Computed values

ordered Cs₀.₅Rb₀.₅CaBi (space group P4mm) by MACE-MPA-0 (machine-learned potential) => lowest zone-centre optic mode frequency (negative when imaginary) 45.12 cm⁻¹